Within DD-r²SCAN + one-dimensional multiphonon theory with HSE06 coupling, interstitial F in α-quartz SiO2 (P3221) (net spin 0 μB at charge +1 and 1 μB at charge 0, in a metastable form at charge 0) (remark: the same atoms are lower as another defect; a lower electronic state was found; other routes probably dominate; such values missed their lab check badly, and real capture can be far faster) is found to have a σn(T = 300 K) for direct multiphonon capture of an electron at a defect of charge +1 of 1.3e-17 cm².

Within RPBE//rev-vdW-DF2, the loss of one H atom from adsorbed CH3CH2I to the Ir(111) surface, leaving CH2CH2I* and H*, at an iodine precoverage of 4.8 atoms per nm² (A = 1.03 nm²) (remark: the layer rearranges into a higher form than its reference, and a lower one may exist) is found to have an Ea of the reverse step, with the products adsorbed apart as the reference of 0.84 eV, a saddle-point energy with respect to the gaseous reactant of 1.94 eV and a transition-state destabilization relative to the clean surface, both energies referenced to the gas (positive = less stable) of 1.80 eV.

polar orthorhombic (Pca21) Hf0.5Zr0.5O2 with Ba on 3.12% of the cation sites and compensating vacancies on 1.56% of the O sites ((111) film at -2% biaxial strain, one quasi-random Zr16Hf15BaO63 cell, lowest unconstrained path found for polarization reversal in 32 formula units) was studied in GGA-PBEsol (remark: not checked against measurements), where its ΔEsw (switching barrier) equals 26.9 meV per formula unit.

Within detailed balance with unit sticking on optB88-vdW//rev-vdW-DF2, cyclo[CH2CH2CH2CH2CH2](ads) on Mo5Si3(110), Si-terminated (remark: the same calculation in rev-vdW-DF2 missed its lab check on binding energies) is found to have a log10 of the thermal desorption rate constant k_des in s⁻¹ at 200 °C of 10.3, a log10 of the thermal desorption rate constant k_des in s⁻¹ at 300 °C of 11.1 and a log10 of the thermal desorption rate constant k_des in s⁻¹ at 400 °C of 11.7.

Within ωB97X-D3(BJ), gaseous AsMe2(OtBu) (name: (tert-butoxy)dimethylarsine) is found to have a Hirshfeld partial charge on arsenic of 0.26 e, a sum of Hirshfeld atomic charges within each CH3 ligand of -0.04 e and a net charge on the t-BuO group from Hirshfeld population analysis of -0.17 e.

gas-phase oxidative addition of SiH2Cl2 at Rh(C2H4)2(acac) to form RhH(SiHCl2)(C2H4)2(acac) (acac: acetylacetonate) was studied in PBE0-D3(BJ)//ωB97X-D3(BJ) (remark: the same calculation in ωB97M-V missed its lab check on transition metals' reaction enthalpies; a species has a lower, rearranged form), where its molar reaction enthalpy ΔrH at T = 298 K equals -29.5 kJ/mol.

Zn_2/1T-SnS2 (monolayer) (most favorable adsorption geometry found, cluster unreacted with the surface) was studied in HSE06+D3(BJ)//r²SCAN+rVV10 (remark: the same calculation in r2SCAN+rVV10 missed its lab check), where its binding energy per atom relative to free atoms (positive = bound) equals 0.79 eV.

Within r²SCAN with HSE06 band edges, Br_F in α-AlF3 (remark: an unsure finite-size correction; the carriers may be the host's own; a charge may not be stable; the host's gap may be too narrow) is found to have a (+3/+2) thermodynamic transition level above the valence band edge of 0.33 eV and a (+3/+2) thermodynamic transition level below the conduction band edge of 10.19 eV.

An In atom (with a share of the trapped electrons; neighbours O at 2.16, 2.18, 2.19 and 2.27 Å; nearest metal In at 2.83 Å; 2.3 Å from the defect) at an O vacancy holding one H (charge -1; as H on metal; the missing O was bonded to 3 In and 1 Zn; nearest metals In at 1.9 Å, Zn at 2.2 Å, In at 2.3 Å, In at 2.5 Å and Ga at 3.2 Å) in amorphous In-Ga-Zn-O (In:Ga:Zn = 4:1:1) was studied in LAK on r²SCAN geometries (remark: such values missed their lab check, which had only other elements; a learned potential made the glass; it may ionize in a larger cell; metals trap two of the electrons, and in HSE06 such forms are almost never as stable as charge +1), where its ¹¹⁵In NMR quadrupolar coupling parameter C_Q equals -269 MHz and its ηQ equals 0.76.

thermal ALD of RuAl on Al-terminated RuAl(100) from Ru(acac)2(CO)2, then Al(CH3)2Cl, then H2 (doses: 10 Pa for 2 s then 100 Pa for 10 s then 100 Pa for 10 s, with 5 s purges, acac: acetylacetonate) was studied in a mean-field microkinetic model on rev-vdW-DF2 (worse than guessing on published processes) (remark: this model missed its lab check; the precursor already loosens a ligand as it lands; the model has no sink for the precursor's carbon, so any that stays limits growth; saturation is unsure, as dense layers rebuild the surface; no growth of RuAl, with solid Al2O3 favoured; that may be false, as this functional puts deposition too far uphill; not yet steady), where its net Al deposition per ALD cycle at 200 °C equals 0.0059 atoms/nm², its net Al deposition per ALD cycle at 300 °C equals 0.00 atoms/nm², its net Al deposition per ALD cycle at 400 °C equals 0.17 atoms/nm² and its net Ru deposition per ALD cycle at 400 °C equals 0.068 atoms/nm².

An In atom (neighbours O at 2.05, 2.08, 2.13, 2.15 and 2.20 Å; nearest metal Zn at 2.98 Å; 3.14 Å from the defect) at an O vacancy holding one H (charge 0; as H on metal; the missing O was bonded to 1 In, 1 Ga and 2 Zn; nearest metals Zn at 2.0 Å, Zn at 2.0 Å, Ga at 2.5 Å, In at 2.6 Å and Ga at 3.3 Å) in amorphous InGaZnO4 was studied in LAK on r²SCAN geometries (remark: not checked against measurements; a learned potential made the glass; the isotropic part lacks core polarization; this form is never the stable one in HSE06), where its isotropic hyperfine parameter a for In-115 equals 41.7 MHz, its smallest-magnitude eigenvalue of the In-115 hyperfine matrix equals 37.9 MHz, its principal value of A(¹¹⁵In) with the second-largest magnitude equals 38.4 MHz and its principal hyperfine parameter Aii of ¹¹⁵In (largest in magnitude) equals 48.7 MHz.

Within DD-PBE0 on HSE06 geometries, Ba_Hf in monoclinic HfO2 (P2_1/c) (charge -1, spin 1/2, about C1 symmetry, nucleus: O with 2 Hf at 2.00 to 2.06 Å, 1 O at 2.04 Å and 1 Ba at 2.45 Å, 2.04 Å from the atom with the most spin) (remark: this charge is never the stable one) is found to have a ¹⁷O isotropic hyperfine coupling constant of -62.3 MHz, an anisotropic ¹⁷O hyperfine coupling constant b (A∥ = a + 2b) of -72.8 MHz, a ¹⁷O quadrupole coupling constant of -6.42 MHz and an atomic spin population (Voronoi partitioning) of 0.430 electrons.

CH* on Si-terminated TaSi2(10-12) precovered with 15.7 Si*/nm² (A = 1.53 nm²) was studied in rev-vdW-DF2 (remark: this method missed its lab check on clean surfaces; the surface itself rearranges; the layer rearranges into a higher form than its reference, and a lower one may exist; an adsorbed state may be short-lived; the layer has a lower arrangement that the search missed; the layer is metastable), where its formation energy w.r.t. CH4(g) + H2(g) equals 0.62 eV and its weakening of adsorption relative to the clean surface (positive if weaker) equals -0.09 eV.

Br on O's site in wurtzite ZnO (P63mc) (charge +1, no free-carrier scattering, 1e20 defects/cm³) was studied in PBEsol (partly with r²SCAN force constants) + T-matrix and Boltzmann transport (remark: the same calculation in r2SCAN missed its lab check on dopants that give free carriers; the defect's scattering is probably a little low), where its mean phonon scattering rate at 1.5 THz due solely to defect-induced IFC changes equals 2.4 ns⁻¹, its mean phonon scattering rate at 2 THz due solely to defect-induced IFC changes equals 27 ns⁻¹, its mean phonon scattering rate at 3 THz due solely to defect-induced IFC changes equals 56 ns⁻¹ and its mean phonon scattering rate at 4 THz due solely to defect-induced IFC changes equals 46 ns⁻¹.

Within r²SCAN with HSE06 band edges, Sr_Mg in ordered Mg0.125Zn0.875Se (F-43m) (ordered alloy) is found to have a stable dopant charge state q (the only one) of 0.00 e.

An O atom (bonded to 2 In and 2 Zn; 3.01 Å from the defect) at interstitial H (charge -1; as H on metal; nearest metals Zn at 1.6 Å, Zn at 1.7 Å, Zn at 3.2 Å, Zn at 3.2 Å and Zn at 3.2 Å) in amorphous indium-zinc oxide (1:2 In:Zn) was studied in LAK on r²SCAN geometries (remark: such values missed their lab check; a learned potential made the glass; usually not the lowest form at this charge), where its ¹⁷O QCC (C_Q) equals -1.87 MHz.

A Ga atom (bonded to 5 O; 2.54 Å from the defect) at interstitial H (charge -1; as a hydroxyl; nearest metals In at 2.4 Å, Ga at 2.5 Å, In at 2.8 Å, In at 2.8 Å and In at 3.2 Å) in amorphous In-Ga-Zn-O (In:Ga:Zn = 2:1:1) was studied in LAK on r²SCAN geometries (remark: such values missed their lab check; a learned potential made the glass; it may ionize in a larger cell; metals trap two of the electrons, and in HSE06 such forms are almost never as stable as charge +1; includes a lasting rearrangement of the glass), where its gallium-71 quadrupolar coupling C_Q equals -22.2 MHz.

an isolated slab with 6 metal-atom layers built from bulk ferroelectric Pca21 ZrO2 in the (001) orientation (c-polar, 1×2 cell, 2 OH⁻ on the +P face and 2 H⁺ on the −P face, 1 La-for-Zr and 1 F-for-O per 53 Å² cell, dopants in the surface cation layer at the −P end) was studied in r²SCAN+rVV10 (remark: not checked against measurements; sensitive to the arrangement of H; the k-mesh can miss a band edge), where its ionization energy I at the face with positive polarization charge equals 6.74 eV, its ionization energy (IE) at the face with negative polarization charge equals 5.94 eV, its χ (P⁺ surface) equals 2.66 eV, its Eea (negatively polarised face) equals 1.86 eV and its computed VBM–CBM gap (counting any surface states) equals 4.09 eV.

Within DD-PBE0 on HSE06 geometries, Cr on Sn's site in rutile SnO2 (P42/mnm) (charge +2, spin 1, about C2v symmetry, nucleus: Cr with 6 O at 1.67 to 2.26 Å, part of the defect and with the most spin) (remark: not checked against measurements) is found to have a ⁵³Cr quadrupole coupling constant of -44.6 MHz.

Within HSE06 on r²SCAN geometries, a Zn atom (bonded to 4 O; 3.15 Å from the defect) at an O vacancy (charge 0; the missing O was bonded to 1 Ga and 2 Zn; nearest metals Zn at 1.6 Å, Zn at 1.6 Å, Ga at 1.6 Å, Zn at 3.2 Å and Zn at 3.4 Å) in amorphous gallium-zinc oxide (1:5 Ga:Zn) (remark: such values missed their lab check; a learned potential made the glass; the sign means little, as η is near 1) is found to have a ⁶⁷Zn quadrupolar coupling constant C_Q of -23.1 MHz.

Within r²SCAN+rVV10//rev-vdW-DF2, the SiH3Cl* → SiH2Cl* + H* step on Si-terminated CoSi2(111) at an N,N'-diisopropylacetamidinate (iPr-amd) precoverage of 1.3 nm⁻² (1.49 nm² cell, iPr-amd: N,N'-diisopropylacetamidinate) (remark: the same calculation in rev-vdW-DF2 missed its lab check on clean surfaces' barriers; any barrier to entering the layer is left out; DFT didn't follow the whole path) is found to have a saddle-point energy with respect to the gaseous reactant of -0.02 eV.

Within DFT-LDA, antipolar orthorhombic (Pbca) Hf0.75Zr0.25O2 doped with 12.5 cat.% La, charge-compensated by oxygen vacancies on 3.12% of the O sites (0 GPa, Hf21Zr7La4O62 quasirandom supercell, single configuration) (remark: not checked against measurements) is found to have an energy referenced to the polar Pca21 structure of -5.7 meV per formula unit.

Within r²SCAN+rVV10, the reaction Br* + H* → HBr(g) (recombinative desorption) at the two atoms of the upper terrace's last dimer (Si-Br and Si-H) on otherwise clean Si(001)-2×1 with rebonded SB steps (4.73 nm² cell) (remark: other bonds change too; the steps were kept buckled, though a level form with spins is lower in some methods) is found to have a zero-point energy correction to the reaction energy to the separated products of -0.09 eV.

Within r²SCAN, an O atom (bonded to 2 Ga and 1 Zn; 3.65 Å from the defect) at interstitial H (charge -1; as H on metal; nearest metals Zn at 1.6 Å, Zn at 1.8 Å, Ga at 2.8 Å, Zn at 2.9 Å and Zn at 2.9 Å) in amorphous gallium-zinc oxide (1:1 Ga:Zn) (remark: not checked against measurements; a learned potential made the glass; usually not the lowest form at this charge; without the cell's charged background, about 0.2 eV higher per unit of positive charge; with the core hole its sign may differ) is found to have an O 1s BE shift (initial state only) vs. mean O BE of the defect-free film of 0.02 eV and a ΔEB(O 1s, initial state) with respect to the same site in the defect-free cell of -0.01 eV.